Fe₂CoCa₂N₃ (space group Cc)
functional: DFT-r2SCAN
remark: the magnetic order is undecided
net magnetic moment: 0.25 μB per atom

W₂S₅ (space group P1)
functional: r2SCAN+rVV10
net magnetic moment: 0.00 μB per atom

Ti₃HfO₅ (space group C2/m)
functional: r2SCAN+U
remark: the magnetic order is undecided
net magnetic moment: 0.13 μB per atom

LiSr3OsO6 (space group R-3c)
functional: r2SCANh
net magnetic moment: 0.00 μB per atom